Calculated properties

## FeRhPt in P4/nmm
PBEsol+SOC results
net magnetization: 0.97 μB/atom

## SrSnZnSb2 in Cmc21
optPBE-vdW results
mean atomic volume: 30.5 Å³/atom

## Ir1 S4 Tl4 in No. 12
HSE06 hybrid DFT results
mean atomic volume: 22.9 Å³/atom

## Hf3 Pd4 Si4 in No. 71, with the lattice vectors of Nb₃Pd₄Si₄
DFT (PBEsol) results
bulk modulus K: 222 GPa